DFT results

Within r²SCAN, a Ga atom (bonded to 4 O; 3.87 Å from the defect) at an O vacancy (charge +2; the missing O was bonded to 1 In and 2 Ga; nearest metals Ga at 2.0 Å, In at 2.4 Å, Ga at 2.5 Å, Ga at 3.4 Å and Ga at 3.7 Å) in indium gallium oxide (amorphous, 1 In per 5 Ga) (remark: not checked against measurements; a learned potential made the glass; the structure isn't a minimum in HSE06; includes a lasting rearrangement of the glass; without the cell's charged background, about 0.2 eV higher per unit of positive charge; with the core hole its sign may differ) is found to have a Ga 1s binding energy shift in the initial-state approximation, relative to the Ga mean in the pristine film of -0.34 eV and a ΔE_B(Ga 1s, initial state) with respect to the same site in the defect-free cell of -0.43 eV.

Within r²SCAN, an O atom (bonded to 2 In, 1 Ga and 1 Zn at 1.88 to 2.32 Å) in low-density a-InGaZnO4 (ρ = 5.24 g/cm³) (quenched, defect-free, sample ID 3) (remark: such values missed their lab check; a learned potential made the glass) is found to have a ¹⁷O quadrupole coupling C_Q (eQV_zz/h) of -3.14 MHz and a quadrupolar asymmetry of 0.70.

Within HSE06 + Boltzmann transport with a constant mean free path, K2SnBi [Pbcm] (r2SCAN-optimized geometry with lattice parameters c < a < b) (remark: the same calculation in r2SCAN missed its lab check; without dispersion, so weakly bound layers or chains may lie too far apart; this method found a gap on its coarse mesh, which may be false; a component's sign depends on the scattering that is assumed; so anisotropic that a polycrystal's value can lie far from the mean; numerically unsure, as it hardly conducts in one direction) is found to have an ordinary low-field Hall coefficient R_H for B ∥ a at 295 K (negative for electrons) of -59.6 ×10⁻¹⁰ m³/C, a normal Hall coefficient at 295 K (low field along b, negative for n-type conduction) of -135 ×10⁻¹⁰ m³/C, a low-field ordinary Hall coefficient R_H at 295 K for B ∥ c of -710 ×10⁻¹⁰ m³/C and a direction-averaged ordinary low-field Hall coefficient R_H at 295 K (negative for electrons) of -302 ×10⁻¹⁰ m³/C.

Within r²SCAN, an O atom (bonded to 2 In and 2 Zn at 1.95 to 2.19 Å) in indium zinc oxide (amorphous, 1 In per 1 Zn) (quenched, defect-free, sample ID 4) (remark: such values missed their lab check; a learned potential made the glass) is found to have a ¹⁷O quadrupole coupling C_Q (eQV_zz/h) of -2.77 MHz and a quadrupolar asymmetry of 0.49.

Pca21-phase ZrO2 with tin on 3.12% of its cation sites and charge-uncompensated vacancies on 3.12% of its O sites (0 GPa, one Zr31SnO62 quasirandom supercell, spatially uniform +P to −P switching, cross-plane oxygen motion through Pbcm) was studied in LDA (remark: the same calculation in r2SCAN+rVV10 missed its lab check; real films switch at far lower fields), where its homogeneous-switching coercive field from the path's steepest slope, forward equals 13.1 MV/cm and its intrinsic coercive field for backward switching, from the steepest slope of the energy path equals 11.4 MV/cm.

the (203)[010] symmetric tilt GB in C11b-structure WSi2 was studied in PBEsol with spin–orbit coupling + Landauer transport (remark: the same calculation in r2SCAN missed its lab check on pure metals' clean boundaries; a lower structure may exist; sensitive to the cell, as the crystal has few channels), where its area-specific resistance equals 10.1 fΩ m², its electron reflection coefficient R (mean) equals 61.5 % and its area-normalized Landauer conductance equals 0.06084 ×10¹⁵ S/m².

Within r2SCAN-D4/SMD//B3LYP-D4 with no outer waters and a literature proton hydration energy, the aqueous half-reaction [RuF2(OH)2(H2O)2] + e⁻ ⇌ [RuF2(OH)2(H2O)2]⁻ (remark: the same calculation in ωB97M-V/SMD missed its lab check; the method's mean absolute error on like measurements is 0.26 V) is found to have a standard half-cell reduction potential versus SHE of -0.54 V.

Within r²SCAN, Hf0.5Zr0.5O2:Sc (Pca2₁, 6.25% cation-site substitution, 1.56% of O sites vacant for charge balance) (Hf15Zr15Sc2O63 SQS (one configuration), (001) film, in-plane strain 0% biaxial, single domain, long axis labelled 1, polarization axis labelled 3 with its sense taken from the fluorite parent) (remark: not checked against measurements) is found to have a piezoelectric constant e33 of -1.18 C/m2, a piezoelectric constant e31 of -1.57 C/m2, a piezoelectric constant e32 of -1.50 C/m2, a piezoelectric constant e15 of -0.25 C/m2 and a piezoelectric constant e24 of 0.66 C/m2.

O-deficient site (V_O) with added S close to the a-Al2O3/a-InGaZnO4 interface (5.1 Å into the a-Al2O3 from interface 1) was studied in HISS (remark: one site in one model; a nearby site is lower; a lower state of another sort isn't counted; a lower structure may be missing; includes a wider rearrangement of the stack; not checked against measurements), where its detachment energy of sulfur as a free atom when the Fermi level lies at the valence band edge of amorphous InGaZnO4 equals 6.19 eV and its dissociation energy for release of a free S atom, E_F at midgap of a-InGaZnO4 equals 2.63 eV.

an intermediate of the gas-phase silylation RhCl(CO)2 + SiHCl3 → Rh(SiCl3)(CO)2 + HCl (singlet, whose only reacting bonds are the old Rh-Cl and the new Rh-Si, off the path) was studied in PW6B95-D3(BJ)//ωB97X-D3(BJ) (remark: not checked against measurements), where its enthalpy at 298 K with respect to the infinitely separated reactants equals -69.4 kJ mol⁻¹.

gaseous BMe(NMe2)2 (name: bis(dimethylamino)(methyl)borane) was studied in ωB97M-V//ωB97X-D3(BJ), where its vertical ionisation energy (VIE) equals 7.72 eV.

the gas-phase reaction Ru(C6H6)(C4H6) → Ru(C6H6) + butadiene (C4H6: butadiene) was studied in ωB97M(2)//PBE0-D3(BJ) (remark: not checked against measurements; far from the other functionals), where its BDE_298 equals 393.7 kJ mol⁻¹.

Sc-doped tetragonal (P42/nmc) HfO2 with Sc on 6.25% of cation sites and compensating vacancies on 1.56% of O sites (in-plane lattice fixed to the polar phase's (111) plane at +3% biaxial strain, most stable orientation of this phase, one Hf30Sc2O63 special quasirandom structure) was studied in LDA (remark: not checked against measurements; the tetragonal cell is distorted, and is tetragonal only on average), where its short lattice constant of the pseudocubic cell equals 5.053 angstrom, its intermediate pseudocubic lattice constant equals 5.056 angstrom and its longest pseudocubic lattice constant equals 5.160 angstrom.

Zr_Mo with adjacent adsorbed H in monolayer 2H-MoS2 without substrate was studied in r2SCAN+rVV10 (remark: the same atoms are lower as another defect; not checked against measurements), where its formation energy when neutral (from hcp Zr, H2 gas and bcc Mo) equals -0.27 eV.

Within LDA, antipolar orthorhombic (Pbca) HfO2 with W on 6.25% of the cation sites and charge-compensating vacancies on 3.12% of the cation sites (zero pressure, one Hf29W2O64 SQS) (remark: not checked against measurements) is found to have a short lattice constant of the pseudocubic cell of 4.931 angstrom, an intermediate pseudocubic lattice constant of 4.991 angstrom and a longest pseudocubic lattice constant of 5.165 angstrom.

Within r2SCAN-D4//ωB97X-D3(BJ), dissociative electron attachment to gas-phase TaFCl2 yielding TaFCl⁻ + Cl (remark: not checked against measurements; a ground state's spin is unsure) is found to have a 0 K thermochemical limit for the reaction of 3.82 eV.

Within rev-vdW-DF2, an adlayer of CH3C on Al-terminated Al3Ti(110) (1.4 nm² cell) (remark: the surface itself rearranges) is found to have a work function at an adsorbate density of 5.7 nm⁻² of 3.80 eV and a work function at an adsorbate density of 7.1 nm⁻² of 3.70 eV.

Within a collision-limit estimate on r2SCAN-D4//PBE0-D3(BJ), the gas-phase reaction La(dmap)3 → La(dmap)2 + dmap (dmap: 1-dimethylamino-2-propoxo) (remark: not checked against measurements; the functionals disagree widely) is found to have an upper-limit estimate of log10(k_∞ / s⁻¹) at T = 200 °C of -31.1, an upper-limit estimate of log10(k_∞ / s⁻¹) at T = 300 °C of -22.0 and an upper-limit estimate of log10(k_∞ / s⁻¹) at T = 400 °C of -15.6.

Within RPA@PBEsol//r2SCAN+rVV10, HfCl4/α-cristobalite SiO2(101), surface groups: 2.4 OSiMe3 nm⁻² + 2.4 OH nm⁻² (molecular adsorbate, areal density 0.61 nm⁻²) (remark: not checked against measurements; distant slab atoms move, so it may depend on the cell's size; one of several forms of this termination) is found to have an adsorption energy (negative if bound) of -0.68 eV.

An O atom (neighbours In at 2.10 Å (which has 5 O), Zn at 2.14 Å (4 O), In at 2.16 Å (5 O), In at 2.20 Å (6 O); 2.87 Å from the defect) at an O vacancy holding one H (charge +1; as H on metal; the missing O was bonded to 2 In and 2 Zn; nearest metals In at 2.1 Å, Zn at 2.2 Å, In at 2.5 Å, Zn at 2.7 Å and Zn at 2.7 Å) in amorphous In-Zn oxide (In:Zn = 1:3) was studied in HSE06 on r2SCAN geometries (remark: such values missed their lab check; a learned potential made the glass), where its ¹⁷O quadrupole coupling C_Q (eQV_zz/h) equals 3.53 MHz and its quadrupolar asymmetry equals 0.58.

Within r²SCAN, an In atom (with a share of the trapped electrons; neighbours O at 2.01, 2.15 and 2.17 Å; nearest metal In at 2.73 Å; 5.79 Å from the defect) at interstitial H (charge -1; as a hydroxyl; nearest metals In at 2.6 Å, In at 2.7 Å, In at 2.8 Å, In at 2.9 Å and In at 3.0 Å) in amorphous In2O3 (remark: not checked against measurements; a learned potential made the glass; metals trap two of the electrons, and in HSE06 such forms are almost never as stable as charge +1; includes a lasting rearrangement of the glass; without the cell's charged background, about 0.2 eV higher per unit of positive charge; with the core hole its sign may differ) is found to have an In 1s binding energy shift in the initial-state approximation, relative to the In mean in the pristine film of 0.58 eV and a ΔE_B(In 1s, initial state) with respect to the same site in the defect-free cell of 0.01 eV.

Within r2SCAN+rVV10, polar orthorhombic (Pca21) HfO2 with Sr on 3.12% of the cation sites and compensating vacancies on 1.56% of the O sites ((001) film at +3% biaxial strain, one quasi-random Hf31SrO63 cell) (remark: not checked against measurements) is found to have a calculated electronic band gap (counting any defect levels) of 3.96 eV.

A surface O atom (bonded to Ir, and to C of the adsorbate; 0.8 Å above the adsorbate-free surface's top heavy atom) beside reacted pyridine (split into C5H4N (on Ir and O) and H (on Ir)) on (2×2) phase of fcc-site O on Ir(111) at 1/4 ML coverage (at a coverage of 0.98/nm²) was studied in r2SCAN+rVV10 (remark: other products may be lower), where its O-Ir bond distance equals 2.03 angstrom and its O–C bond length to the adsorbate equals 1.29 angstrom.

Within harmonic transition-state theory on RPBE//rev-vdW-DF2, the reaction Rh(C2H4)2(Cp)* → Rh(C2H4)2* + (Cp)* on Si-terminated MnP-type RhSi(011) (axes b < a < c) (remark: DFT didn't follow the whole path; the saddle is mainly another motion than the bond's breaking; the reactant is unbound in this method, so this means little) is found to have a base-10 logarithm of the forward reaction rate constant in s⁻¹ at 200 °C of 5.4, a base-10 logarithm of the forward reaction rate constant in s⁻¹ at 300 °C of 6.8 and a base-10 logarithm of the forward reaction rate constant in s⁻¹ at 400 °C of 7.8.